Crystal, Symmetry, System, Functional, Remark, Conduction-band effective mass [mₑ]
Pb2OF5, C2/m, fixed Sn2OF5 cell, PBEsol, -, 0.53
WMoS2Se2, P3m1, -, GFN1-xTB (tight binding), -, 0.95
YScTa2O8, P2, -0.8% biaxial strain in the (001) plane, GLLB-SC, doubtful, 1.93
AlGaP2, R3m, fixed GaAlAs2 cell, PBEsol, -, 0.10